Si (space group Fd-3m, cubic), As solute atom at an Si lattice site, coherent TB on (111),, charge +1, relative to its site in the bulk
functional: r²SCAN (VASP)
remark: not checked against measurements
site energy (1.2 Å from the fault's middle, in hexagonal stacking): -0.018 eV
site energy (2.0 Å from the fault's middle, in cubic stacking): 0.012 eV
site energy (4.3 Å from the fault's middle, in cubic stacking): 0.007 eV
site energy (5.1 Å from the fault's middle, in cubic stacking): -0.003 eV
site energy (7.5 Å from the fault's middle, in cubic stacking): 0.001 eV

SiC (space group P63mc, hexagonal), substitutional Al on the Si site at the (4,4) quadruple Shockley stacking fault on the (0001) plane, 4H polytype, Zhdanov numbers counted towards the Si face, charge -1, relative to its hexagonal site in the bulk on the polar fault's lower-energy side
functional: r²SCAN (VASP)
remark: not checked against measurements; uncertain by about 0.01 eV from the potential step across the fault
site energy (0.9 Å from the fault's middle towards the anion face, in hexagonal stacking): 0.131 eV
site energy (1.6 Å from the fault's middle towards the cation face, in cubic stacking): 0.143 eV
site energy (3.5 Å from the fault's middle towards the anion face, in cubic stacking): 0.197 eV
site energy (4.1 Å from the fault's middle towards the cation face, in cubic stacking): 0.139 eV
site energy (13.5 Å from the fault's middle towards the anion face, in cubic stacking): 0.259 eV

Ge (space group Fd-3m, cubic), P_Ge at the (111) extrinsic stacking fault, charge 0, with its carrier, as in a heavily doped crystal, relative to its site in the bulk
functional: HSE06 on r²SCAN geometries (VASP)
remark: not checked against measurements; the cell has little or no gap
site energy (1.2 Å from the fault's middle, in cubic stacking): -0.011 eV
site energy (2.0 Å from the fault's middle, in hexagonal stacking): -0.014 eV
site energy (5.3 Å from the fault's middle, in cubic stacking): -0.030 eV

GaAs (space group F-43m, cubic), Sn substituting for Ga at the (110) antiphase boundary, after sliding sideways from the ideal structure, charge +1, relative to its site in the bulk
functional: PBEsol on rescaled r²SCAN geometries (VASP)
remark: not checked against measurements
site energy (0.9 Å from the fault's middle, beside 1 Ga and 3 As): -0.238 eV
site energy (3.0 Å from the fault's middle, beside 4 As): -0.001 eV

Ru (space group Fm-3m, cubic), Mg substituting for Ru at an intrinsic stacking fault (ISF) on (111), relative to its site in the bulk
functional: PBEsol on rescaled r²SCAN geometries (VASP)
remark: not checked against measurements; the reference site may not be converged
site energy (1.1 Å from the fault's middle, in hexagonal stacking): 0.413 eV
site energy (3.2 Å from the fault's middle, in cubic stacking): 0.068 eV
site energy (5.4 Å from the fault's middle, in cubic stacking): -0.113 eV

GaP (space group F-43m, cubic), Zn substituting for Ga at the (110) antiphase boundary, after sliding sideways from the ideal structure, charge -1, relative to its site in the bulk
functional: r²SCAN (VASP)
remark: not checked against measurements; the reference site may not be converged
site energy (0.9 Å from the fault's middle, beside 3 P and 1 Ga): 0.249 eV
site energy (2.9 Å from the fault's middle, beside 4 P): -0.068 eV
site energy (4.9 Å from the fault's middle, beside 4 P): 0.016 eV
site energy (6.8 Å from the fault's middle, beside 4 P): -0.029 eV

InP (space group F-43m, cubic), interstitial Na atom at an intrinsic stacking fault (ISF) on (111), charge +1, relative to its lowest site in the bulk on the polar fault's lower-energy side
functional: r²SCAN (VASP)
remark: not checked against measurements; uncertain by about 0.005 eV from the potential step across the fault
site energy (12.4 Å from the fault's middle towards the anion face, beside 4 In and 6 P): 0.192 eV

Al (space group Fm-3m, cubic), Rh solute atom at an Al lattice site, coherent TB on (111),, relative to its site in the bulk
functional: PBEsol on rescaled r²SCAN geometries (VASP)
remark: not checked against measurements
site energy (0.0 Å from the fault's middle, in hexagonal stacking): 0.024 eV
site energy (2.3 Å from the fault's middle, in cubic stacking): 0.144 eV
site energy (4.6 Å from the fault's middle, in cubic stacking): -0.023 eV

Al3Sc (space group Pm-3m, cubic), Ge solute atom at an Sc lattice site, coherent TB on (111),, a mirror twin, relative to its site in the bulk
functional: RPBE on rescaled r²SCAN geometries (VASP)
remark: not checked against measurements; the reference site may not be converged
site energy (0.0 Å from the fault's middle, beside 12 Al): -0.126 eV
site energy (2.3 Å from the fault's middle, beside 12 Al): -0.139 eV